Simulation summary

We ran DD-PBE0 on HSE06 geometries on substitutional lanthanum on the aluminum site in corundum (aluminium oxide) (charge +2, spin 1, about C1 symmetry, nucleus: Al with 5 O at 1.78 to 2.01 Å, 2.25 Å from the atom with the most spin, mean of 2 alike) (remark: the isotropic part lacks core polarization) and found that its a_iso(²⁷Al) is -11.2 MHz and its b(²⁷Al) = (A_∥ − A_iso)/2 is -0.16 MHz.

When the reaction C8H11O3Si* + H* → C8H12O3Si at a full inhibitor layer of trimethoxy(phenyl)silane (bound by SiPh(OMe)3 + H* → SiC8H11O2* + CH4O; 2.1 per nm²) on a-SiO₂ with an OH site density of 4.1 sites/nm² (A = 1.45 nm² per cell) is calculated with transition-state theory on r2SCAN+rVV10 (remark: this method missed its lab check on layers' densities and losses; one patch of a glass that a learned potential made; the reference surface relaxed to a lower form; the slab has a lower form; with estimated vibrations), the lg(r_net / s⁻¹) per site, competing pathways excluded, T = 150 °C is -14.0, the lg(r_net / s⁻¹) per site, competing pathways excluded, T = 250 °C is -7.7, the lg(r_net / s⁻¹) per site, competing pathways excluded, T = 350 °C is -3.4 and the lg(r_net / s⁻¹) per site, competing pathways excluded, T = 450 °C is -0.4.

We ran r2SCAN meta-GGA on the nitrogen–hydrogen complex (N(C)–Hᵢ) in 4H-carborundum (at a cubic (k) C lattice site, total spin moment 1 μB in the +1 charge state and 0 μB in the 0 charge state) (remark: one charge is never the lowest (negative U)) and found that its mass-weighted atomic displacement between the relaxed +1 and 0 charge states is 1.11 amu^½ Å and its peak atomic displacement for the +1/0 charge-state pair is 0.21 Å.

When a surface Zr atom (bonded to 6 O, and to F of the adsorbate; 1.4 Å below the adsorbate-free surface's top heavy atom) beside intact adsorbed hexafluoroacetylacetone (enol) on clean (1̄11)-oriented monoclinic ZrO₂ surface (areal coverage of 0.75 per square nanometer) is calculated with PBEsol ΔSCF on r2SCAN+rVV10 geometries (remark: its lab check passed, but had no case like this; at best metastable, as a reacted form is lower; less sure for a transition metal in a compound), the Zr 3d5/2 binding energy shift relative to the substrate peak is 0.15 eV.

We ran r2SCAN-D4/SMD//B3LYP-D4 with 12 explicit outer waters on the [Fe(C₃H₂O₄)(H₂O)₄]⁺(aq)/[Fe(C₃H₂O₄)(H₂O)₄](aq) half-cell (ligand, in any protonation state: malonate) (remark: the method's mean absolute error on like measurements is 0.30 V) and found that its standard potential E° vs. SHE is -0.07 V.

We ran r2SCAN meta-GGA on an In atom (bonded to 5 O; to 4 O without the defect; 2.98 Å from the defect) at interstitial H (charge -1; as a hydroxyl; nearest metals Ga at 2.6 Å, Ga at 2.7 Å, Zn at 2.8 Å, In at 2.9 Å and In at 3.0 Å) in a-InGaZnO₄ at a low density of 5.53 g/cm³ (remark: not checked against measurements; a learned potential made the glass; metals trap two of the electrons, and in HSE06 such forms are almost never as stable as charge +1; includes a lasting rearrangement of the glass; without the cell's charged background, about 0.2 eV higher per unit of positive charge; with the core hole its sign may differ) and found that its initial-state ΔBE(In 1s) vs. the In mean in the defect-free film is -0.23 eV and its change in the atom's initial-state In 1s binding energy on introducing the defect is -0.37 eV.

We ran r2SCAN meta-GGA on the (325̄4) twin grain boundary in WC-structure TaN and found that its r_max of interstitial sites (site centre to nearest nucleus) is 2.14 Å.

We ran rev-vdW-DF2 on scission of surface-bound Ru(CO)₂ into surface-bound Ru(CO) and CO on Ru(101̄1) and found that its d_TS(Ru-C), breaking bond is 3.05 Å, its abs(ν_imag) at the TS, rigid slab is 81 cm-1, its q_Bader(ads) at the TS is -0.77 e and its zero-point energy correction to the forward activation energy is 0.00 eV.

When (tert-butyl)(dimethylamino)dimethylsilane adsorbed on amorphous HfO2 with 6.7 OH per nm² (1.19 nm² cell, gas at 10 Pa) is calculated with transition-state theory on ωB97M-V//r2SCAN+rVV10 (remark: not checked against measurements; one patch of a glass that a learned potential made), the base-10 logarithm of the equilibrium fractional coverage of the intact adsorbate at 250 °C, without reactions is -4.3.

We ran PBE0-D3(BJ) on gaseous ZnMe(NC4H8) (NC4H8: pyrrolidino) and found that its d_Zn-C (central atom-ligand bond) is 1.910 Å, its d_Zn-N (central atom-ligand bond) is 1.803 Å, its intrinsic atomic orbital (IAO) charge of the central Zn atom is 1.25 e and its QTAIM atomic charge q(Zn) at the central atom is 0.92 e.

When Ti on Ge's site in alpha-GeTe in R3m (in the growth that favours it most, with chemical potentials relative to the elements of -2.34 eV for Ti and 0 eV for Ge) is calculated with r2SCAN+rVV10 with HSE06 band edges (remark: not checked against measurements), the E_form at the VBM (q = +2) is 0.97 eV, the E_form at the VBM (q = +1) is 1.05 eV, the E_form at the VBM (q = 0) is 1.39 eV, the E_form at the VBM (q = -2) is 3.17 eV and the E_form (E_F at midgap) is 1.39 eV.

We ran HSE06 hybrid DFT on oxygen vacancy in 1:4:1 amorphous In-Ga-Zn oxide (In:Ga:Zn cation ratio) (remark: a learned potential made the glass; probably too shallow; leaves out levels buried in the valence band; some of its traps are shallow in r2SCAN, and may ionise in a larger cell) and found that its site-to-site spread (SD) of the occupied defect Kohn-Sham eigenvalue, charge state 0 is 0.41 eV.

When Cu on Ti's site in rutile TiO2 in P42/mnm (charge +2, spin 5/2, about C1 symmetry, nucleus: O with 3 Ti at 1.91 to 2.00 Å, 3.51 Å from the atom with the most spin, mean of 2 alike) is calculated with r2SCAN on HSE06 geometries (remark: a lower, rearranged state exists; in a test radical the isotropic part was over 25% off the all-electron value), the a_iso(¹⁷O) is -1.70 MHz and the ¹⁷O dipolar hyperfine coupling T (A∥ = a_iso + 2T) is -1.23 MHz.

We ran r2SCAN-D4/SMD//B3LYP-D4 on the wet chemical oxidation of the Ga-Sb bond in GaSb (cluster model GaCl₂(H₂O)-SbH₂) by aqueous H₂O₂ (explicit solvation by 3 extra waters, 1 molar etchant, oxidation in more than one elementary step) (remark: this method missed its lab check; the change with temperature is unreliable; B3LYP-D4 and ωB97M-V disagree, so the saddle may be misplaced; the metal has fewer neighbors than in many solids, so may react far more easily than its film; the metal may hold too few waters; ωB97M-V's barriers on metals are below measured ones) and found that its lg(k/s⁻¹) per bond from Eyring theory at 80 °C and c(etchant) = 1 mol/L is 4.1.

We ran PBE0-D3(BJ)//ωB97X-D3(BJ) on the gas-phase dissociative ionization e⁻ + HNCO → NCO⁺ + H + 2 e⁻ (parent molecule: isocyanic acid) and found that its thermochemical threshold at 0 K is 16.37 eV.

When (2×1)-reconstructed Si(100) with OH/H-capped dimers (one of each per dimer, every OH on the same side of the row) after OH→F exchange of 2.5 per nm² (surface area of 1.18 nm² per cell) is calculated with r2SCAN+rVV10 (remark: from a provisional projection), the mean ICOHP for F-Si pairs where the added F binds to 1 Si is -7.95 eV and the ICOBI_avg (F–Si) for added F with 1 F–Si bonds is 0.65.